crystal, space group, functional, remark, ΔE_mix vs. P-3m1 Cs6OTe2 and P-3m1 Rb6OTe2 [meV per atom]
Cs4Rb2OTe2, C2/m, HSE06 hybrid DFT, doubtful: it includes the strain energy of another functional's geometry, 5.049